compound & space group & theory & remark & mixing energy relative to Ta and In in the Im$\bar{3}$m structure [meV atom⁻¹] \\
\hline
cubic InTa$_3$ & Fm$\bar{3}$m & DFT-PBE & doubtful: the cell and its end members may not have kept one structure & 220.7 \\